Simulation summary

At the PET-OMat-S+D3(BJ) (machine-learned potential) level, K2MgNiF6 (space group #123) shows an alloy formation enthalpy from the Pm-3m parent compounds KNiF3 and KMgF3 of -1.333 meV atom⁻¹.